First-principles data

Calculations on a sheet of MnS2 (P-3m1, trigonal) (2 monolayers) with hybrid DFT (HSE06) (remark: doubtful) yield an E_vac − E_CBM of 5.61 eV.
With DFT (r2SCAN), we obtain for a neutral N(i) center in Ba2ZrFeO6 (I4/mmm, tetragonal) (30-atom supercell, elemental reference states) a ΔEf of 3.98 eV.
Calculations on a sheet of rhombohedral As2Te3 (1L) with rVV10 yield an E_vac − E_CBM of 4.46 eV.
Calculations on a neutral V(Si) center (site 1 of 6) in SnSi3C (R3m, rhombohedral) (40-atom supercell, elemental reference states) with r²SCAN+SOC yield a ΔEf of 1.67 eV.